{"formula": "thortveitite-type dimagnesium diphosphate", "xc": "r2SCAN+rVV10", "remark": "without LO-TO splitting", "highest zone-center phonon [cm⁻¹]": 1147}
{"formula": "Cd₃Mg₃ScLu", "sg": "Pmm2, no. 25", "xc": "r²SCAN", "volume [Å³ per atom]": 21.8}
{"formula": "low-cristobalite AlPO4", "sg": "C2221", "xc": "r²SCAN", "calculated least direct gap [eV]": 6.31}
{"formula": "CaAl3Ge", "sg": "I4mm", "xc": "r2SCAN, for the best-conducting or the mean polarisation", "energy of the lowest plasmon for the best-conducting or the mean polarisation [eV]": 14.04}